DFT results

DFT-PBEsol run on Ca1 F1 La1 S2 [P4/nmm, #129] (remark: doubtful: the cell is unstable against strain in DFT) finished: C11 = 106.0 GPa, C12 = 40.99 GPa, C13 = 43.00 GPa, C33 = 93.72 GPa, C44 = -37.49 GPa
MACE-MPA-0 (machine-learned potential) run on Nb2 Ni1 Ti1 [P4mm, #99] (remark: doubtful: the cell is unstable against strain in DFT) finished: C11 = 221.6 GPa, C12 = 122.0 GPa, C13 = 147.1 GPa, C33 = 235.6 GPa, C44 = 41.22 GPa
PET-OMat-S (machine-learned potential) run on La1 S3 Zn2 [P-3m1, #164] (remark: doubtful: it relaxed to a cell whose proportions differ from the given one's by over 8%) finished: C11 = 33.71 GPa, C12 = 39.02 GPa, C13 = 30.55 GPa, C33 = 77.11 GPa, C44 = -14.19 GPa
PET-OMAD-S (machine-learned potential) run on LiN3 (lithium azide) [R-3m, #166] (remark: doubtful: the cell is unstable against strain in DFT) finished: C11 = 48.19 GPa, C12 = 13.55 GPa, C13 = 16.63 GPa, C33 = 156.3 GPa, C44 = -18.09 GPa
DFT-PBEsol run on Ag3 Au1 Se2 [R-3m, #166] finished: C11 = 62.60 GPa, C12 = 63.44 GPa, C13 = 31.98 GPa, C33 = 40.38 GPa, C44 = -2.27 GPa
rVV10 run on XeCl2 [I4/mmm] finished: C11 = 6.96 GPa, C12 = 9.27 GPa, C13 = -1.69 GPa, C33 = 38.48 GPa, C44 = 0.19 GPa
HISS run on Na2GaF5 [P4/mmm] (remark: doubtful: the cell is unstable against strain in DFT) finished: C11 = 54.55 GPa, C12 = 4.91 GPa, C13 = 7.69 GPa, C33 = 149.7 GPa, C44 = -21.42 GPa
DFT-PBEsol run on Ga1 Pt3 Ti2 [P4/mmm, #123] finished: C11 = 208.2 GPa, C12 = 219.1 GPa, C13 = 133.3 GPa, C33 = 399.2 GPa, C44 = 49.66 GPa
PET-OMAD-S (machine-learned potential) run on MgSnHg2S4 [I-42m] (remark: doubtful: the cell is unstable against strain in DFT) finished: C11 = 60.53 GPa, C12 = 52.28 GPa, C13 = 46.59 GPa, C33 = 55.79 GPa, C44 = -36.44 GPa
PET-OMat-S (machine-learned potential) run on Ag4SnIn [P4/mmm] finished: C11 = 68.07 GPa, C12 = 71.05 GPa, C13 = 58.08 GPa, C33 = 119.8 GPa, C44 = 27.42 GPa
PET-OMAD-S (machine-learned potential) run on B1 Na1 Pd3 [P6/mmm, #191] finished: C11 = 203.9 GPa, C12 = 95.95 GPa, C13 = 56.72 GPa, C33 = 304.1 GPa, C44 = -16.81 GPa
DFT-PBEsol run on Ni1 Si1 W2 [P4/mmm, #123] (remark: doubtful: the cell is unstable against strain in DFT) finished: C11 = 269.0 GPa, C12 = 345.3 GPa, C13 = 201.4 GPa, C33 = 346.6 GPa, C44 = 107.5 GPa
Hartree-Fock run on Cd1 Mg1 Se4 Sn1 Zn1 [I-4, #82] (remark: doubtful: the cell is unstable against strain in DFT) finished: C11 = 55.92 GPa, C12 = 37.12 GPa, C13 = 38.44 GPa, C33 = 58.92 GPa, C44 = -59.12 GPa
PET-OMat-S (machine-learned potential) run on In1 Si1 Ti2 [P4/mmm, #123] finished: C11 = 189.0 GPa, C12 = 66.91 GPa, C13 = 70.71 GPa, C33 = 195.3 GPa, C44 = 57.50 GPa
DFT-PBEsol run on Mg1 P1 Tl1 [P4/nmm, #129] (remark: doubtful: the cell is unstable against strain in DFT) finished: C11 = 77.34 GPa, C12 = 31.65 GPa, C13 = 31.21 GPa, C33 = 59.01 GPa, C44 = -5.08 GPa
SevenNet-l3i5 (machine-learned potential) run on Ag1 Cl6 Cu1 [P312, #149] finished: C11 = 9.17 GPa, C12 = 42.61 GPa, C13 = 16.93 GPa, C33 = 30.65 GPa, C44 = -3.75 GPa
MACE-MPA-0 (machine-learned potential) run on Rh3CuTi4 [P4/mmm] (remark: doubtful: the cell is unstable against strain in DFT) finished: C11 = 152.2 GPa, C12 = 167.5 GPa, C13 = 149.8 GPa, C33 = 148.5 GPa, C44 = 53.80 GPa
DFT-HSE06 run on Pd3CuZn2 [P4/mmm] (remark: doubtful: the cell is unstable against strain in DFT) finished: C11 = 141.5 GPa, C12 = 167.8 GPa, C13 = 126.1 GPa, C33 = 194.8 GPa, C44 = 72.31 GPa
DFT-PBEsol run on Pb2SnGeAs4 [I-4] (remark: doubtful: it relaxed to a cell whose proportions differ from the given one's by over 8%) finished: C11 = 95.98 GPa, C12 = 55.32 GPa, C13 = 33.25 GPa, C33 = 25.29 GPa, C44 = 9.61 GPa
DFT-PBEsol run on C3 N1 Ti4 [P4/mmm, #123] (remark: doubtful: two programs disagree under PBEsol) finished: C11 = 534.2 GPa, C33 = 561.6 GPa
PET-OMat-S (machine-learned potential) run on Bi2 Ce1 Cu3 [P-3m1, #164] finished: C11 = 80.29 GPa, C12 = 78.92 GPa, C13 = 50.54 GPa, C33 = 66.09 GPa, C44 = -93.73 GPa
DFT-PBEsol run on Zn2ZrN2 [P-3m1] (remark: doubtful: the cell is unstable against strain in DFT) finished: C11 = 302.0 GPa, C12 = 96.24 GPa, C13 = 58.90 GPa, C33 = 253.7 GPa, C44 = -109.3 GPa
DFT-HSE06 run on Al1 Ge3 Sr2 [P-6m2, #187] finished: C11 = 62.88 GPa, C12 = 80.95 GPa, C13 = 16.13 GPa, C33 = 71.66 GPa, C44 = 33.16 GPa
DFT (LDA) run on Ag4 O1 Se1 [P4mm, #99] (remark: doubtful: it relaxed to a cell whose proportions differ from the given one's by over 8%) finished: C11 = 103.1 GPa, C12 = 40.67 GPa, C13 = 28.79 GPa, C33 = 36.30 GPa, C44 = -2.40 GPa